Simulation summary

[r²SCAN] Ba3HfO5 [P4/mmm]: density = 6.89 g/cm³, energy above competing phases = 12 meV/atom, cohesive energy = 6.23 eV/atom
[r²SCAN] Pb2GeO6 [P321]: density = 8.81 g/cm³, energy above competing phases = 12 meV/atom, cohesive energy = 4.20 eV/atom
[r²SCAN] Ag6BiO8(CO3) [Cc]: density = 6.96 g/cm³, energy above competing phases = 26 meV/atom, cohesive energy = 3.57 eV/atom, states at Fermi level = 0.49 per eV per atom
[r²SCAN] Si2As2H7 [P-1, no. 2]: density = 1.94 g/cm³, energy above competing phases = 77 meV/atom, cohesive energy = 2.82 eV/atom
[r²SCAN] AgCuRu2ZrSc2 [I4mm, no. 107]: density = 7.85 g/cm³, energy above competing phases = 13 meV/atom, cohesive energy = 5.25 eV/atom, states at Fermi level = 0.34 per eV per atom
[r²SCAN] Be7HgTe8 [P1, no. 1]: density = 5.55 g/cm³, energy above competing phases = 26 meV/atom, cohesive energy = 3.23 eV/atom
[r2SCAN+rVV10] KB5C [P3_1, no. 144]: density = 2.51 g/cm³, energy above competing phases = 20 meV/atom, cohesive energy = 5.91 eV/atom
[r²SCAN] GaCu3Ca4 [Amm2, no. 38]: density = 3.58 g/cm³, energy above competing phases = 28 meV/atom, cohesive energy = 3.05 eV/atom, states at Fermi level = 0.51 per eV per atom
[r²SCAN] NbAgO4 [P-1, no. 2]: density = 5.79 g/cm³, energy above competing phases = 125 meV/atom, cohesive energy = 5.07 eV/atom
[r²SCAN] K17CuC18O18N18 [C2]: density = 2.42 g/cm³, energy above competing phases = 20 meV/atom, cohesive energy = 5.14 eV/atom
[r²SCAN] ZrHfSr2O6 [P2_1/c, no. 14]: density = 6.52 g/cm³, energy above competing phases = 0 meV/atom, cohesive energy = 6.89 eV/atom
[r2SCANh] GdCuHg2Cd12S16 [I-42m]: density = 5.11 g/cm³, energy above competing phases = 48 meV/atom
[r²SCAN] Zr2Ta2C3N [I4/mmm]: density = 10.43 g/cm³, energy above competing phases = 38 meV/atom, cohesive energy = 7.94 eV/atom, states at Fermi level = 0.22 per eV per atom
[r2SCAN+D4] V2W3O14 [Cm]: density = 5.60 g/cm³, energy above competing phases = 51 meV/atom
[r²SCAN] CsNb3O6 [P-62m]: density = 4.89 g/cm³, energy above competing phases = 59 meV/atom, cohesive energy = 6.30 eV/atom
[r²SCAN] Be4Pd5P [R-3m, no. 166]: density = 8.41 g/cm³, energy above competing phases = 136 meV/atom, cohesive energy = 4.33 eV/atom, states at Fermi level = 0.33 per eV per atom
[r²SCAN] Zn3Ni8MnN3 [Pmmm, no. 47]: density = 8.01 g/cm³, energy above competing phases = 30 meV/atom, cohesive energy = 4.15 eV/atom, states at Fermi level = 0.49 per eV per atom
[r²SCAN] Hf2LiN3 [Immm, no. 71]: density = 9.93 g/cm³, energy above competing phases = -103 meV/atom, cohesive energy = 6.56 eV/atom
[r²SCAN] Hf2Tl2O5 [P-1, no. 2]: density = 9.47 g/cm³, energy above competing phases = 92 meV/atom, cohesive energy = 6.14 eV/atom
[r²SCAN] Zr9Bi2N6 [P-31m, no. 162]: density = 7.90 g/cm³, cohesive energy = 6.30 eV/atom, states at Fermi level = 0.40 per eV per atom
[r2SCAN+rVV10] Sc6Rb2Te9 [P6_3/mcm, no. 193]: density = 4.78 g/cm³, energy above competing phases = 25 meV/atom, cohesive energy = 4.35 eV/atom, states at Fermi level = 0.43 per eV per atom
[r²SCAN] ReMgB4 [Pbam, no. 55]: density = 7.33 g/cm³, energy above competing phases = 98 meV/atom, cohesive energy = 5.89 eV/atom, states at Fermi level = 0.26 per eV per atom
[r2SCAN+rVV10] CaIn2SnN4 [Pmn21]: density = 5.79 g/cm³, energy above competing phases = 37 meV/atom, cohesive energy = 4.14 eV/atom
[r2SCAN+D4] H2Si2O3 [R-3, no. 148]: density = 2.06 g/cm³, energy above competing phases = 34 meV/atom [observed: density = 1.88 g/cm³ (293 K)]